Relaxed structures from a DFT study of SiH3N(CH3)2 adsorbed on Si-terminated NbSi2(10-12) precovered with 6.5 Br per nm²

They can include metastable forms and reference structures, such as a clean host or a free molecule. Learned potentials proposed many of the starting structures, and made any amorphous part.

A slab (Br10C2H9NNb27Si61), relaxed in rev-vdW-DF2 with the first 45 atoms held:
110
Lattice="14.3393 0 0 -4.658 10.7008 0 0 0 27.5" pbc="T T F"
Si 10.837 1.617 6
Si 6.56 2.243 6.037
Si -0.275 5.184 6
Si 9.787 5.81 6.037
Si 2.952 8.751 6
Si -1.325 9.377 6.037
Si 13.782 0.504 6.487
Si 2.67 4.071 6.487
Si 5.897 7.638 6.487
Nb 8.364 0.541 6.881
Si 4.105 1.081 6.863
Nb 11.592 4.108 6.881
Si 7.332 4.648 6.863
Nb 0.479 7.674 6.881
Si 10.559 8.215 6.863
Nb 0.284 2.986 7.313
Nb 3.511 6.553 7.313
Nb 6.738 10.12 7.313
Nb 1.702 0.082 7.744
Nb 4.929 3.648 7.744
Nb 8.156 7.215 7.744
Si 9.119 3.031 7.763
Si -1.993 6.598 7.763
Si 1.234 10.165 7.763
Si 12.238 1.901 8.138
Si 1.126 5.468 8.138
Si 4.353 9.035 8.138
Si 6.803 2.023 8.588
Si 2.526 2.649 8.626
Si 10.03 5.59 8.588
Si 5.753 6.216 8.626
Si -1.082 9.157 8.588
Si 8.981 9.783 8.626
Si 9.748 0.911 9.076
Si -1.364 4.478 9.076
Si 1.863 8.045 9.076
Nb 4.331 0.947 9.47
Si 0.071 1.487 9.451
Nb 7.558 4.514 9.47
Si 3.298 5.054 9.451
Nb 10.785 8.081 9.47
Si 6.525 8.621 9.451
Nb 10.589 3.393 9.901
Nb -0.523 6.96 9.901
Nb 2.704 10.526 9.901
Nb 12.008 0.492 10.271
Si 5.077 3.423 10.325
Nb 0.898 4.079 10.341
Si 8.323 7.003 10.322
Nb 4.129 7.629 10.289
Si -2.804 10.583 10.35
Si 8.208 2.3 10.705
Si 11.391 5.874 10.684
Si 0.337 9.412 10.719
Si 1.755 6.682 11.119
Si 4.958 10.202 11.137
Si 12.848 3.071 11.199
Si 5.959 5.985 11.203
Si 9.172 9.567 11.242
Si 2.672 2.419 11.268
Si 8.934 4.894 11.74
Si 5.74 1.315 11.751
Si -2.145 8.456 11.773
Nb 0.236 1.379 12.038
Nb 3.567 4.995 11.964
Si -0.819 5.41 12.014
Nb 6.736 8.522 11.986
Si 2.607 8.99 12.106
Si 10.428 1.833 12.158
Nb 3.39 0.184 12.44
Nb 6.572 3.786 12.421
Nb 9.802 7.357 12.433
Nb 8.007 0.788 12.843
Nb 11.162 4.385 12.822
Si 12.208 0.201 12.869
Si 4.449 7.517 12.879
Nb 0.167 7.865 12.869
Si 1.268 4.902 12.983
Si 4.238 2.773 13.091
Si 7.428 6.34 13.127
Si -3.642 9.914 13.154
Si 8.85 3.119 13.499
Si -2.224 6.659 13.509
Si 1.057 10.192 13.49
Si 12.478 2.38 13.821
Si 5.251 9.91 13.75
Si 2.407 6.828 13.937
Br 0.681 2.956 14.366
Br 6.402 5.144 14.903
Br 9.757 8.644 14.925
Br 3.588 1.453 14.95
Br 9.892 4.213 15.297
Br -1.002 7.457 15.347
Br 6.925 0.291 15.356
Br 5.6 9.217 15.912
Br 12.297 1.623 16.005
Br 2.742 6.379 16.144
H 1.16 0.401 16.504
H 3.25 3.49 17.306
H 0.668 4.039 17.328
Si 1.32 0.762 17.957
C 3.035 2.937 18.244
H 3.766 2.121 18.335
N 1.681 2.415 18.285
C 0.656 3.447 18.265
H -0.343 3.001 18.369
H -2.197 10.649 18.476
H 0.036 0.412 18.632
H 3.201 3.639 19.082
H 0.809 4.153 19.102

A slab (Br10C2H9NNb27Si61), relaxed in rev-vdW-DF2 with the first 45 atoms held:
110
Lattice="14.3393 0 0 -4.658 10.7008 0 0 0 27.5" pbc="T T F"
Si 10.837 1.617 6
Si 6.56 2.243 6.037
Si -0.275 5.184 6
Si 9.787 5.81 6.037
Si 2.952 8.751 6
Si -1.325 9.377 6.037
Si 13.782 0.504 6.487
Si 2.67 4.071 6.487
Si 5.897 7.638 6.487
Nb 8.364 0.541 6.881
Si 4.105 1.081 6.863
Nb 11.592 4.108 6.881
Si 7.332 4.648 6.863
Nb 0.479 7.674 6.881
Si 10.559 8.215 6.863
Nb 0.284 2.986 7.313
Nb 3.511 6.553 7.313
Nb 6.738 10.12 7.313
Nb 1.702 0.082 7.744
Nb 4.929 3.648 7.744
Nb 8.156 7.215 7.744
Si 9.119 3.031 7.763
Si -1.993 6.598 7.763
Si 1.234 10.165 7.763
Si 12.238 1.901 8.138
Si 1.126 5.468 8.138
Si 4.353 9.035 8.138
Si 6.803 2.023 8.588
Si 2.526 2.649 8.626
Si 10.03 5.59 8.588
Si 5.753 6.216 8.626
Si -1.082 9.157 8.588
Si 8.981 9.783 8.626
Si 9.748 0.911 9.076
Si -1.364 4.478 9.076
Si 1.863 8.045 9.076
Nb 4.331 0.947 9.47
Si 0.071 1.487 9.451
Nb 7.558 4.514 9.47
Si 3.298 5.054 9.451
Nb 10.785 8.081 9.47
Si 6.525 8.621 9.451
Nb 10.589 3.393 9.901
Nb -0.523 6.96 9.901
Nb 2.704 10.526 9.901
Nb 12.008 0.486 10.279
Si 5.043 3.423 10.319
Nb 0.897 4.089 10.349
Si 8.344 7.035 10.331
Nb 4.121 7.627 10.297
Si -2.821 10.574 10.347
Si 8.205 2.294 10.678
Si 11.406 5.873 10.683
Si 0.336 9.403 10.736
Si 1.738 6.687 11.144
Si 4.969 10.168 11.123
Si 12.867 3.05 11.198
Si 5.908 5.959 11.161
Si 9.23 9.574 11.206
Si 2.658 2.45 11.31
Si 5.726 1.347 11.7
Si 8.961 4.848 11.688
Si -2.171 8.444 11.726
Nb 3.558 4.987 11.963
Si -0.832 5.424 12.036
Nb 0.248 1.326 12.062
Si 10.398 1.857 12.123
Nb 6.777 8.525 12.103
Si 2.621 8.986 12.127
Nb 3.386 0.175 12.434
Nb 6.545 3.766 12.383
Nb 9.803 7.347 12.459
Nb 7.988 0.814 12.797
Nb 11.151 4.375 12.783
Si 12.147 0.322 12.865
Si 4.444 7.504 12.905
Nb 0.118 7.944 12.92
Si 1.271 4.978 13.021
Si 7.419 6.194 12.996
Si 4.192 2.748 13.248
Si -3.596 9.817 13.33
Si 1.072 10.289 13.425
Si 8.83 3.127 13.478
Si -2.154 6.572 13.678
Si 5.237 10.048 13.747
Si 12.504 2.448 13.876
Si 2.367 6.894 13.996
H 3.155 0.755 14.143
Br 0.675 2.92 14.313
Br 8.294 8.45 14.449
H -0.549 8.262 14.747
Si -1.197 9.742 14.706
Br 6.42 5.18 14.855
Br 6.83 0.474 15.286
Br 9.849 4.223 15.266
N -3.007 9.604 15.258
H 1.859 1.017 15.593
Br 3.981 2.917 15.565
H 10.774 7.559 15.579
Br -1.316 5.9 15.803
Br 5.393 9.496 15.976
H -0.592 10.187 15.998
C 1.392 0.143 16.057
H 0.307 0.302 16.138
Br 12.297 1.773 16.089
C -3.421 8.485 16.144
Br 2.738 6.591 16.209
H 9.978 8.748 16.647
H -2.643 8.315 16.903
H 1.827 0.017 17.06

A slab (Br10C2H9NNb27Si61), relaxed in rev-vdW-DF2 with the first 45 atoms held:
110
Lattice="14.3393 0 0 -4.658 10.7008 0 0 0 27.5" pbc="T T F"
Si 10.837 1.617 6
Si 6.56 2.243 6.037
Si -0.275 5.184 6
Si 9.787 5.81 6.037
Si 2.952 8.751 6
Si -1.325 9.377 6.037
Si 13.782 0.504 6.487
Si 2.67 4.071 6.487
Si 5.897 7.638 6.487
Nb 8.364 0.541 6.881
Si 4.105 1.081 6.863
Nb 11.592 4.108 6.881
Si 7.332 4.648 6.863
Nb 0.479 7.674 6.881
Si 10.559 8.215 6.863
Nb 0.284 2.986 7.313
Nb 3.511 6.553 7.313
Nb 6.738 10.12 7.313
Nb 1.702 0.082 7.744
Nb 4.929 3.648 7.744
Nb 8.156 7.215 7.744
Si 9.119 3.031 7.763
Si -1.993 6.598 7.763
Si 1.234 10.165 7.763
Si 12.238 1.901 8.138
Si 1.126 5.468 8.138
Si 4.353 9.035 8.138
Si 6.803 2.023 8.588
Si 2.526 2.649 8.626
Si 10.03 5.59 8.588
Si 5.753 6.216 8.626
Si -1.082 9.157 8.588
Si 8.981 9.783 8.626
Si 9.748 0.911 9.076
Si -1.364 4.478 9.076
Si 1.863 8.045 9.076
Nb 4.331 0.947 9.47
Si 0.071 1.487 9.451
Nb 7.558 4.514 9.47
Si 3.298 5.054 9.451
Nb 10.785 8.081 9.47
Si 6.525 8.621 9.451
Nb 10.589 3.393 9.901
Nb -0.523 6.96 9.901
Nb 2.704 10.526 9.901
Nb 12.008 0.493 10.273
Si 5.077 3.423 10.323
Nb 0.898 4.079 10.34
Si 8.323 7.003 10.323
Nb 4.13 7.629 10.29
Si -2.803 10.584 10.35
Si 8.208 2.3 10.705
Si 11.39 5.874 10.686
Si 0.337 9.412 10.72
Si 1.755 6.683 11.12
Si 4.958 10.201 11.137
Si 12.846 3.07 11.2
Si 5.959 5.985 11.204
Si 9.17 9.567 11.24
Si 2.674 2.421 11.267
Si 5.739 1.317 11.75
Si 8.935 4.894 11.742
Si -2.142 8.455 11.772
Nb 0.237 1.381 12.036
Nb 3.569 4.994 11.962
Si -0.819 5.409 12.014
Nb 6.736 8.522 11.987
Si 2.606 8.991 12.107
Si 10.427 1.832 12.158
Nb 3.391 0.186 12.441
Nb 6.571 3.786 12.421
Nb 9.802 7.359 12.434
Nb 8.006 0.788 12.842
Nb 11.163 4.382 12.826
Si 12.206 0.203 12.871
Si 4.447 7.517 12.881
Nb 0.169 7.864 12.871
Si 1.269 4.9 12.977
Si 4.233 2.769 13.096
Si 7.428 6.34 13.128
Si -3.641 9.914 13.144
Si 8.849 3.117 13.498
Si -2.226 6.658 13.508
Si 1.054 10.194 13.491
Si 5.249 9.91 13.75
Si 12.485 2.377 13.829
Si 2.408 6.818 13.944
Br 0.681 2.96 14.359
Br 6.405 5.143 14.903
Br 9.751 8.656 14.929
Br 3.577 1.463 14.957
Br 9.896 4.195 15.302
Br 6.921 0.3 15.356
Br -1 7.455 15.35
Br 5.596 9.227 15.916
Br 12.352 1.627 16.025
Br 2.743 6.326 16.143
H -2.747 9.903 17.062
H 0.842 0.585 17.418
H 1.541 3.066 17.596
H -0.374 10.037 17.586
C 1.697 0.003 17.793
N 2.866 0.854 17.952
H 3.962 3.215 18.039
C 4.065 0.124 18.331
H 4.932 0.8 18.369
Si 2.685 2.524 18.385
H -3.265 10.213 18.741
H -0.689 10.33 19.319
H 2.409 2.767 19.841

A slab (Br10C2H9NNb27Si61), relaxed in rev-vdW-DF2 with the first 45 atoms held:
110
Lattice="14.3393 0 0 -4.658 10.7008 0 0 0 27.5" pbc="T T F"
Si 10.837 1.617 6
Si 6.56 2.243 6.037
Si -0.275 5.184 6
Si 9.787 5.81 6.037
Si 2.952 8.751 6
Si -1.325 9.377 6.037
Si 13.782 0.504 6.487
Si 2.67 4.071 6.487
Si 5.897 7.638 6.487
Nb 8.364 0.541 6.881
Si 4.105 1.081 6.863
Nb 11.592 4.108 6.881
Si 7.332 4.648 6.863
Nb 0.479 7.674 6.881
Si 10.559 8.215 6.863
Nb 0.284 2.986 7.313
Nb 3.511 6.553 7.313
Nb 6.738 10.12 7.313
Nb 1.702 0.082 7.744
Nb 4.929 3.648 7.744
Nb 8.156 7.215 7.744
Si 9.119 3.031 7.763
Si -1.993 6.598 7.763
Si 1.234 10.165 7.763
Si 12.238 1.901 8.138
Si 1.126 5.468 8.138
Si 4.353 9.035 8.138
Si 6.803 2.023 8.588
Si 2.526 2.649 8.626
Si 10.03 5.59 8.588
Si 5.753 6.216 8.626
Si -1.082 9.157 8.588
Si 8.981 9.783 8.626
Si 9.748 0.911 9.076
Si -1.364 4.478 9.076
Si 1.863 8.045 9.076
Nb 4.331 0.947 9.47
Si 0.071 1.487 9.451
Nb 7.558 4.514 9.47
Si 3.298 5.054 9.451
Nb 10.785 8.081 9.47
Si 6.525 8.621 9.451
Nb 10.589 3.393 9.901
Nb -0.523 6.96 9.901
Nb 2.704 10.526 9.901
Nb 12.008 0.494 10.275
Si 5.062 3.432 10.323
Si 8.345 7.024 10.322
Nb 4.119 7.63 10.296
Si -2.821 10.595 10.342
Nb 0.901 4.082 10.35
Si 8.218 2.306 10.681
Si 11.412 5.838 10.683
Si 0.334 9.407 10.736
Si 4.974 10.178 11.119
Si 12.869 3.061 11.21
Si 5.91 5.948 11.162
Si 1.732 6.689 11.153
Si 9.226 9.591 11.201
Si 2.667 2.45 11.32
Si -2.161 8.488 11.636
Si 5.736 1.35 11.691
Si 8.995 4.83 11.772
Nb 3.56 4.997 11.966
Nb 0.255 1.333 12.062
Si -0.809 5.437 12.055
Nb 6.771 8.527 12.1
Si 2.63 8.996 12.127
Si 10.382 1.883 12.154
Nb 3.398 0.169 12.431
Nb 6.589 3.754 12.383
Nb 9.8 7.378 12.431
Si 12.131 0.276 12.841
Nb 7.994 0.838 12.782
Nb 11.225 4.419 12.865
Si 4.432 7.496 12.905
Si 1.271 4.852 13.004
Si 7.438 6.195 12.975
Nb 0.086 7.965 12.961
Si 4.224 2.765 13.238
Si -3.582 9.809 13.328
Si 1.101 10.297 13.417
Si -2.237 6.76 13.525
Si 8.928 3.116 13.704
Si 5.183 9.992 13.739
Si 12.45 2.339 13.842
Si 2.328 6.836 13.947
H 3.248 0.606 14.212
Br 0.693 2.906 14.341
Br 8.309 8.456 14.451
Si -1.149 9.664 14.716
Br 6.445 5.201 14.823
H -0.315 8.189 14.826
Br 6.818 0.497 15.272
N -2.958 9.57 15.264
Br -2.254 5.242 15.437
Br 4.004 2.899 15.548
H 1.899 0.982 15.598
H 10.8 7.532 15.559
Br 9.037 3.215 15.994
Br 5.353 9.464 15.969
H -0.558 10.105 16.018
C 1.455 0.103 16.074
Br 12.35 1.709 16.066
C -3.35 8.436 16.14
H 0.371 0.25 16.184
Br 2.661 6.498 16.17
H 10.079 8.696 16.697
H -2.54 8.235 16.862
H -2.739 10.682 17.065

A slab (Br10C2H9NNb27Si61), relaxed in rev-vdW-DF2 with the first 45 atoms held:
110
Lattice="14.3393 0 0 -4.658 10.7008 0 0 0 27.5" pbc="T T F"
Si 10.837 1.617 6
Si 6.56 2.243 6.037
Si -0.275 5.184 6
Si 9.787 5.81 6.037
Si 2.952 8.751 6
Si -1.325 9.377 6.037
Si 13.782 0.504 6.487
Si 2.67 4.071 6.487
Si 5.897 7.638 6.487
Nb 8.364 0.541 6.881
Si 4.105 1.081 6.863
Nb 11.592 4.108 6.881
Si 7.332 4.648 6.863
Nb 0.479 7.674 6.881
Si 10.559 8.215 6.863
Nb 0.284 2.986 7.313
Nb 3.511 6.553 7.313
Nb 6.738 10.12 7.313
Nb 1.702 0.082 7.744
Nb 4.929 3.648 7.744
Nb 8.156 7.215 7.744
Si 9.119 3.031 7.763
Si -1.993 6.598 7.763
Si 1.234 10.165 7.763
Si 12.238 1.901 8.138
Si 1.126 5.468 8.138
Si 4.353 9.035 8.138
Si 6.803 2.023 8.588
Si 2.526 2.649 8.626
Si 10.03 5.59 8.588
Si 5.753 6.216 8.626
Si -1.082 9.157 8.588
Si 8.981 9.783 8.626
Si 9.748 0.911 9.076
Si -1.364 4.478 9.076
Si 1.863 8.045 9.076
Nb 4.331 0.947 9.47
Si 0.071 1.487 9.451
Nb 7.558 4.514 9.47
Si 3.298 5.054 9.451
Nb 10.785 8.081 9.47
Si 6.525 8.621 9.451
Nb 10.589 3.393 9.901
Nb -0.523 6.96 9.901
Nb 2.704 10.526 9.901
Nb 12.014 0.505 10.345
Si 5.093 3.432 10.312
Nb 0.898 4.061 10.291
Nb 4.118 7.624 10.267
Si -2.815 10.563 10.32
Si 8.324 7.028 10.364
Si 8.173 2.302 10.678
Si 11.438 5.857 10.742
Si 0.316 9.43 10.698
Si 12.86 3.114 11.13
Si 1.723 6.634 11.134
Si 2.734 2.424 11.191
Si 5.92 5.981 11.205
Si 4.968 10.197 11.192
Si 9.122 9.562 11.33
Si 5.709 1.325 11.731
Si 8.973 4.877 11.782
Si -2.161 8.455 11.759
Nb 0.361 1.43 11.949
Si 10.317 1.827 12.021
Nb 3.5 4.958 11.977
Nb 6.686 8.495 12.048
Si -0.641 5.43 12.127
Si 2.538 8.964 12.152
Nb 3.34 0.23 12.396
Nb 6.572 3.776 12.412
Nb 9.8 7.303 12.528
Nb 7.939 0.806 12.808
Nb 0.109 7.93 12.832
Si 1.218 3.949 12.877
Nb 11.28 4.291 12.873
Si 4.307 7.334 12.863
Si 12.413 1.334 12.998
Si 4.215 2.78 13.099
Si 7.4 6.293 13.104
Si -3.654 9.915 13.21
Si 8.888 3.067 13.485
Si -2.216 6.658 13.513
Si 0.961 10.26 13.483
Si 2.006 6.347 13.741
Si 4.604 9.512 13.817
Si -0.817 3.274 13.947
Br 7.188 9.977 14.362
H 9.422 7.442 14.694
Br 3.227 1.64 14.876
Br 6.392 5.015 14.88
Br 6.669 0.646 15.283
Br 10.164 3.697 15.347
Br -0.993 7.553 15.325
Br -3.811 10.094 15.499
Br 2.353 5.67 15.913
Br 4.368 8.754 16.001
Br -0.522 2.967 16.182
H 8.473 5.917 16.246
Si 9.469 7.003 16.25
H 10.881 6.619 16.474
H 6.933 7.684 17.153
H 7.356 9.393 17.424
N 8.983 8.027 17.527
C 7.581 8.355 17.733
H -3.407 8.519 18.171
H 9.788 9.892 18.167
C 9.889 8.807 18.353
H 7.321 8.253 18.8
H 9.658 8.626 19.417
